α-cristobalite SiO2(101) with a surface NH2 density of 4.9 nm⁻², band of the N-C stretch of CH2 bonded to C and N (mixed with the N-C stretch of CH3 bonded to N; skeletal bend at Hf bonded to five N; 2 modes per cell) at the reacting site after the step N-H* + Hf(NEtMe)4 → N-Hf(NEtMe)3* + HNEtMe, A_cell = 1.6 nm² | PBEsol (remark: not checked against measurements; one of several forms of this termination; the product may have lower forms) | IR intensity per cell with the field normal to the surface 28 km/mol
extra H atom at an interstitial site near the amorphous HfO2/amorphous Al2O3 interface, depth of 4.5 Å in amorphous HfO2 from interface 2, 1 O neighbor(s) in charge state +1, 2 Hf neighbor(s) in charge state -1, EF = E_VBM of a-HfO2, referenced to molecular H2 | r2SCAN (remark: one site in one model; the H stays a proton, with its electrons on the stack's own atoms; not checked against measurements) | E_f (q = 0) 1.83 eV
three-step thermal ALD of Ru on a (10-15)-oriented Ru substrate, dosing Ru(C5H5)2, O2 and H2 in that order, doses: 10 Pa for 2 s then 100 Pa for 10 s then 100 Pa for 10 s, with 5 s purges | a mean-field microkinetic model on RPBE//rev-vdW-DF2 (worse than guessing on published processes) (remark: this model missed its lab check; every site acts as a step edge in the model; the precursor already loosens a ligand as it lands; the model has no sink for the precursor's carbon, so any that stays limits growth; no sign that the precursor is stable; near this end, etching may be this functional's error) | highest temperature of the ALD window, scanned from 50 to 400 °C 225 °C
perovskite-type SrTiO3, (001)-oriented film under -1% biaxial strain, space group I4cm, pseudocubic setting with a ≤ b | LDA (remark: the same calculation in PBEsol on the r2SCAN+rVV10 structure missed its lab check) | a-axis high-frequency permittivity ε∞ 6.33 | ion-clamped dielectric constant along b 6.34 | c-axis electronic dielectric constant 6.29
amorphous In-Ga-Zn-O (In:Ga:Zn = 3:1:2), O atom (of a hydroxyl; neighbours Zn at 1.99 Å (which has 4 O), Zn at 2.04 Å (3 O), In at 2.40 Å (6 O); H at 0.995 Å; 1.0 Å from the defect) at interstitial H (charge -1; as a hydroxyl; nearest metals Zn at 2.4 Å, Zn at 2.4 Å, Zn at 2.5 Å, In at 2.8 Å and In at 2.9 Å) | LAK on r²SCAN geometries (remark: such values missed their lab check; a learned potential made the glass; metals trap two of the electrons, and in HSE06 such forms are almost never as stable as charge +1) | C_Q(¹⁷O) -4.59 MHz | EFG tensor asymmetry 0.25
In2O3 (Ia-3) at a substitutional H doping level of 1.9×10²¹/cm³ (4.17% of O positions), neutral dopants arranged periodically, fixed undoped r2SCAN cell, without spin-orbit interaction | HSE06 on r²SCAN geometries (remark: not checked against measurements) | ΔEV on doping (host-core aligned) -0.046 eV | remaining spectral weight at the top of the valence band 94 % | H character of the VBM 1.0 % | EC(doped) − EC(undoped) with the host cores aligned 0.274 eV | conduction-band-edge spectral weight after doping 87 % | CBM weight on H 5.1 %
gas-phase reaction MoF6 + SiH4 → MoHF5 + SiH3F | CCSD(T)//PBE0-D3(BJ) (remark: not checked against measurements) | enthalpy of activation at 298 K (one step, relative to separated reactants) 93.3 kJ/mol
CHCHCHCHC adsorbed on W(110) | rev-vdW-DF2 | net atoms-in-molecules (AIM) charge of the adsorbate -1.84 e | ΔWF on adsorption, 1.14 nm² per adsorbate -0.49 eV | ω_max of the adsorbate (harmonic) 3056 cm-1
Si(100)-(2×1) slab fully F-capped at the dimers, one F per dimer atom, etch step (*Si)GeF3 + F(g) → *Si• + GeF4(g) (F• breaking the last Ge-Si back bond, from the Ge side; once the site has reacted with 2 F2; Ge in place of the reacting Si atom), A = 1.18 nm² per surface cell | HSE06-D3(BJ)//r²SCAN+rVV10 with a CCSD(T) cluster correction (remark: this method missed its lab check on barriers; its electronic state is in doubt; no saddle was found; semilocal DFT tends to lower or remove radicals' barriers) | maximum energy climb along the path through desorption, from any state to a later one 0.44 eV
amorphous Ga-Zn oxide (Ga:Zn = 1:5), Zn atom (bonded to 4 O; 3.99 Å from the defect) at an O vacancy holding one H (charge +1; as H on metal; the missing O was bonded to 2 Ga and 1 Zn; nearest metals Ga at 1.7 Å, Zn at 1.8 Å, Ga at 3.0 Å, Zn at 3.5 Å and Zn at 3.5 Å) | r2SCAN (remark: such values missed their lab check; a learned potential made the glass; includes a lasting rearrangement of the glass) | C_Q(⁶⁷Zn) 16.3 MHz | EFG tensor asymmetry 0.87
amorphous indium zinc oxide with an atomic In:Zn ratio of 2:1, In atom (bonded to 5 O; 3.99 Å from the defect) at interstitial H (charge -1; as a hydroxyl; nearest metals Zn at 2.2 Å, In at 2.6 Å, Zn at 2.9 Å, In at 3.1 Å and In at 3.1 Å) | r2SCAN (remark: not checked against measurements; a learned potential made the glass; the structure isn't a minimum in HSE06; it may ionize in a larger cell; metals trap two of the electrons, and in HSE06 such forms are almost never as stable as charge +1; includes a lasting rearrangement of the glass; without the cell's charged background, about 0.2 eV higher per unit of positive charge; with the core hole its sign may differ) | In 1s BE shift (initial state only) vs. mean In BE of the defect-free film 0.01 eV | initial-state In 1s core-level binding energy shift relative to the same atom in the defect-free structure -0.20 eV
gas-phase abstraction Ir(EtCp)(chd) + CH3 → Ir(cyclo[CH2CHCHCHCHCH])(EtCp) + CH4, chd: 1,3-cyclohexadiene | ωB97M-V//ωB97X-D3(BJ) (remark: this method missed its lab check on activation energies) | ΔH‡(298 K) relative to separated reactants on the doublet surface 33.6 kJ/mol
GaN (wurtzite), Ca content 4.17% and Zr content 4.17% of cation sites, cell relaxed to zero stress, single Ga44Ca2Zr2N48 SQS, all units switched together via the layered hexagonal phase | r2SCAN (remark: not checked against measurements) | switching barrier Eb 417.1 meV per formula unit | ΔE between final and initial polarization states, E_final − E_initial, with dopants kept on their original sites 3.6 meV per formula unit | Ps = ΔP/2 along the c axis 128.5 μC cm⁻²
amorphous Al2O3 with 7.2 OH per nm², reaction O-H* + SiMe2(NMe2)2 → O-SiMe2(NMe2)* + HNMe2 (SiMe2(NMe2)2 = bis(dimethylamino)dimethylsilane), 1.11 nm² cell | ωB97M-V//r²SCAN+rVV10 (remark: not checked against measurements; one patch of a glass that a learned potential made; the slab has a lower form) | overall energy change of reaction from isolated reactants to isolated products -1.19 eV
gas-phase reaction Ir(Me-amd)(chd) → Ir(Me-amd) + chd, Me-amd: N,N'-dimethylacetamidinato, chd: 1,3-cyclohexadiene | a collision-limit estimate on CCSD(T)//PBE0-D3(BJ) (remark: not checked against measurements) | log10 of the upper limit to the high-pressure-limit rate constant (s⁻¹) at 200 °C -25.6 | log10 of the upper limit to the high-pressure-limit rate constant (s⁻¹) at 300 °C -17.5 | log10 of the upper limit to the high-pressure-limit rate constant (s⁻¹) at 400 °C -11.8
gaseous TiCl3(OiPr), name: trichloro(isopropoxo)titanium | PBE0-D3(BJ)//ωB97X-D3(BJ) (remark: not checked against measurements; the ion is at best metastable) | ionization energy (adiabatic) 10.01 eV
HCHO(ads) → CH2(ads) + O(ads) on Si-terminated CoSi2(111) | r²SCAN+rVV10//rev-vdW-DF2 (remark: the same calculation in rev-vdW-DF2 missed its lab check) | reaction barrier measured from the adsorbed reactant 0.54 eV | ETS relative to the gas-phase reactant -0.95 eV
O-site N dopant in a-InGaZnO4 (270 K/ps quench), charge +1, as N bonded to an O, with O bonded to Zn at 1.94 Å, In at 2.35 Å, and N bonded to Ga at 1.90 Å, Zn at 2.06 Å, In at 2.19 Å | r2SCAN (remark: a learned potential made the glass) | O–N bond distance 1.530 Å | highest harmonic wavenumber of the defect with the host atoms frozen 753 cm-1 | net atomic charge of that O from Bader analysis -0.86 e | net atomic charge of that N from Bader analysis -0.92 e
AsH3 on a β-Si3N4(0001) substrate with NH2 and NH areal densities of 6.0 and 6.0 nm⁻², respectively, adsorbed without dissociation, 0.67/nm² | RPBE-D3//r²SCAN+rVV10 (remark: not checked against measurements) | adsorption energy (negative if bound) -0.26 eV
[RuF6]³⁻(aq), oct., spin mult. 2 | ωB97M-V/SMD//B3LYP-D4 with no outer waters | HOMO eigenvalue -7.393 eV | LUMO level (possibly a diffuse orbital) 1.134 eV | continuum-model energy of solvation -1890.9 kJ/mol | dipole moment in the center-of-mass frame 0.00 D
second transition state in the aqueous cleavage of the Si-O bond of Si(OH)3-OH by NH2O⁻, 3 further explicit waters, etchant at 1 mol/L, associative path; at this point: Si-O breaks | ωB97M-V/SMD//B3LYP-D4 | WBI of the Si–O bond to the leaving group 0.19 | central Si atomic charge (IAO) 1.89 e | IAO partial charge of the leaving oxygen atom -0.91 e
the gas-phase dissociative ionization e⁻ + ZrCl3(acac) → ZrCl3⁺ + acac + 2 e⁻, acac: acetylacetonato | PBE0-D3(BJ)//ωB97X-D3(BJ) (remark: not checked against measurements) | thermochemical reaction threshold ΔE(0 K) 12.88 eV
adsorption system of HF on hydroxylated ZrO2(-111) (monoclinic phase), 4.5 bridging OH nm^-2, adsorbed without dissociation, 0.75/nm² | RPA+rSE@PBEsol//r²SCAN+rVV10 (remark: not checked against measurements; at best metastable, as a reacted form is lower in r2SCAN+rVV10) | adsorption energy (negative if bound) -0.88 eV
NiAl in Pm-3m, step along [001] on the (110) surface, unreconstructed, one layer high, from the vicinal (320) surface with terraces 10.1 Å wide, lowest-energy edge termination in PBEsol at midway chemical potentials, whose least coordinated atom is Al with 8 neighbours, with 0.5 more Al atoms per period than the crystal and its terraces would have, for the Al atom with 11 neighbours within 2.98 Å | PBEsol | atomic shift from the bulk-truncated position perpendicular to the vicinal plane (positive toward the vacuum) 0.13 Å | mean bond-length relaxation (d − d_bulk)/d_bulk 1.1 %